crystal & space group & case & functional & remark & substitution energy E$_{sub}$ [eV] \\
\hline
monoclinic SnGe$_{5}$Te$_{6}$ & Cm, #8 & In on the Ge site (site 4 of 5), 1 in 15 & MACE-MPA-0 (machine-learned potential) & - & -0.3 \\
Sr2Pd4P3Sb & P-4m2 & Sn substituting for Sb, 1 in 4 & rMS-RPBEl & doubtful: it includes the strain energy of another functional's geometry & 0.1 \\
stannite Cu$_{2}$CdGeSe$_{4}$ & I$\bar{4}$2m, #121 & Rh on the Ge site, 1 in 4 & r2SCAN & - & 1.1 \\
cubic Mn$_{2}$CoGa & F$\bar{4}$3m, #216 & Ti on the Co site, 1 in 8 & r2SCAN & doubtful & 0.2 \\
ScHfP2 & I41/amd & Mo substituting for Hf, 1 in 8 & PBEsol & - & 2.7 \\
tetragonal In$_{3}$NSb$_{2}$ & I$\bar{4}$m2, #119 & Sn on the In site (next to 4 Sb), 1 in 15 & PET-OMat-S (machine-learned potential) & - & 0.2 \\
trigonal Ga$_{4}$Al$_{2}$P$_{3}$Sb$_{3}$ & P3m1, #156 & Si on the Ga site (site 2 of 4), 1 in 12 & vdW-DF3-opt2 & doubtful: it includes the strain energy of another functional's geometry & 0.9 \\
tetragonal CaRhN & P4/mmm, #123 & Cl on the N site, 1 in 8 & WC & doubtful: it includes the strain energy of another functional's geometry & 1.2 \\